DFT results

Task: estimate the HSE06 result for BaCuVSe4 (space group P4/n).
Answer: calculated band gap 1.41 eV

Q: What does r2SCAN+U give for Ba2CoFeO6 (space group P4mm)?
A: The volume is 12.4 Å³ per atom.